Simulation summary

oxygen vacancy near the a-Hf0.5Zr0.5O2/a-SiO2 interface, 1.2 Å into the amorphous Hf0.5Zr0.5O2 from interface 1, total charge +2, reaction: H in the O vacancy + H on a nearby anion → the vacancy + H2
functional: HSE06 + transition-state theory with a kT/h prefactor
remark: one path at one site in one model; may include a change elsewhere in the stack; not checked against measurements
decadic logarithm of the forward rate constant in 1/s, corrected for zero-point energy, at 125 °C: -0.7
decadic logarithm of the forward rate constant in 1/s, corrected for zero-point energy, at 400 °C: 5.1
log10 kr (s⁻¹, ZPE-corrected, T = 125 °C): -1.0
log10 kr (s⁻¹, ZPE-corrected, T = 400 °C): 4.9

4H-silicon carbide, substitutional sodium impurity at the carbon site (NaC), 4H polytype, off-site Na_C(h) resembling Na_i next to V_C, charge state +2, 1 unpaired electron
functional: r2SCAN
shortest Na–Si distance among the neighbors of Na and of its initial site: 2.30 Å
radial force constant for the shortest Na–Si contact (counting Si atoms neighbouring Na or its unrelaxed site): 8.4 eV/Å²
interatomic distance from Na to each of its 2 nearest C among the neighbours of Na and of its original site: 2.39 Å
Na–C bond-stretching force constant k (2 closest C among the neighbours of Na and of its original site): 2.0 eV/Å²
length of each of the 2nd through 3rd shortest Na–Si contacts, counting neighbors of Na and of its unrelaxed position: 2.41 Å
Na–Si bond-stretching force constant k (2nd–3rd closest Si among the neighbours of Na and of its original site): 6.7 eV/Å²

single In atom adsorbed at the B step edge (triangular microfacet) of Cu(111)
functional: transition-state theory on r2SCAN+rVV10
remark: this method missed its lab check on barriers
hopping rate per path along the step edge, at its foot, at 25 °C: 1.2e+08 s⁻¹
hopping rate per path along the step edge, at its foot, at 100 °C: 8.2e+08 s⁻¹
hopping rate per path along the step edge, at its foot, at 250 °C: 7.3e+09 s⁻¹
hopping rate per path along the step edge, at its foot, at 400 °C: 2.4e+10 s⁻¹

titanium disilicide (Fddd), molybdenum atoms randomly occupying titanium lattice sites, 19% of Ti sites, equivalent to 6.2 per 100 total lattice sites
functional: PBEsol
shortest Mo–Mo distance: 3.17 Å
minimum Mo–Ti nearest-neighbor distance: 3.13 Å
minimum Mo–Si nearest-neighbor distance: 2.52 Å
shortest Ti–Ti distance: 3.13 Å
minimum Ti–Si nearest-neighbor distance: 2.51 Å
shortest Si–Si distance: 2.48 Å

gas-phase electron-impact dissociative ionization TaCl4(OSiH3) + e⁻ → Cl⁺ + TaCl3(OSiH3) + 2e⁻
functional: CCSD(T)//ωB97X-D3(BJ)
remark: not checked against measurements
0 K thermochemical limit for the reaction: 16.75 eV

Al3Pd2 (P-3m1), free-standing [2-1-10] nanowire (d = 0.49 nm), longitudinal transport at 300 K, one 5-atom Al3Pd2 unit per period
functional: PBEsol on rescaled r2SCAN geometries
remark: not checked against measurements; partly reconstructed from the ideal cut
ballistic conductance: 3.00 G₀
area-normalized ballistic conductance: 1.24 ×10¹⁵ S/m²
area-normalized ballistic conductance relative to bulk: 2.22
electrical conductivity normalized to the bulk value for the same constant relaxation time: 2.43

gaseous Re(O)H, name: hydridooxorhenium
functional: binary-encounter-Bethe (BEB) theory on G0W0 levels//ωB97X-D3(BJ)
remark: not checked against measurements; a ground state's spin is unsure
total electron-impact ionization cross section at 10 eV: 0.350 Å²
total electron-impact ionization cross section at 12 eV: 0.953 Å²
total electron-impact ionization cross section at 15 eV: 2.03 Å²
total electron-impact ionization cross section at 20 eV: 3.90 Å²
total electron-impact ionization cross section at 30 eV: 6.13 Å²
total electron-impact ionization cross section at 50 eV: 7.74 Å²

Si2N2O (Cmc21), C on N's site next to P on Si's site, charge +1, spin 1/2, about C1 symmetry, nucleus: O with 1 P at 1.56 Å and 1 Si at 1.69 Å, 2.63 Å from the atom with the most spin
functional: HSE06
isotropic hyperfine interaction with the oxygen-17 nucleus: -25.2 MHz
¹⁷O dipolar hyperfine coupling T (A∥ = a_iso + 2T): -5.22 MHz
¹⁷O CQ: -7.39 MHz
ηQ: 0.13
local spin population from Voronoi analysis: 0.031 electrons
l = 0 projected spin population in the atom's PAW sphere: 0.003 electrons

wurtzite ZnO (P63mc), Ag on Zn's site next to a vacancy of Zn, charge 0, spin 1/2, about Cs symmetry, nucleus: Zn with 4 O at 1.96 to 1.98 Å, 4.39 Å from the atom with the most spin, mean of 2 alike
functional: r2SCAN on HSE06 geometries
local spin population from Voronoi analysis: 0.002 electrons

HfSiO4 (I41/amd), Si on Hf's site next to Y on Hf's site, charge 0, spin 1/2, about Cs symmetry, nucleus: Hf with 8 O at 2.08 to 2.29 Å, 4.13 Å from the atom with the most spin
functional: r2SCAN on HSE06 geometries
remark: a lower, rearranged state exists; the isotropic part lacks core polarization
isotropic hyperfine coupling constant of ¹⁷⁷Hf: -1.62 MHz
¹⁷⁷Hf anisotropic hyperfine parameter b (A∥ = a + 2b): 0.17 MHz

elementary step SiH3Cl* → SiH2Cl* + H* on the Si termination of tetragonal WSi2(112) at 18.5 nm⁻² W precoverage, periodic surface cell of 1.24 square nanometres
functional: harmonic transition-state theory on r2SCAN+rVV10//rev-vdW-DF2
remark: the same calculation in rev-vdW-DF2 missed its lab check on clean surfaces' barriers; an adsorbed state may be short-lived; the surface itself rearranges; the layer rearranges into a higher form than its reference, and a lower one may exist; the layer is metastable; only an estimate, as no saddle converged; may be too fast, as any rise to the separated fragments isn't counted; a reactant or product has no intact minimum
log10(k_rev/s⁻¹) at 300 °C, per site at unit coverages: -0.4

H-saturated Si(111) (one H per top Si) after 7.8 nm⁻² of exchange, F replacing H, one impact of a neutral 25 eV Ar atom, normal incidence, b(F) = 1.72 Å and b(Si) = 1.72 Å, with F 1.6 Å above the top and Si at it, Ts = 0 K, taken at maximum projectile force
functional: r2SCAN+rVV10 on r2SCAN geometries
remark: not checked against measurements; one trajectory, not a mean
PE vs. resting slab + distant projectile: 13.86 eV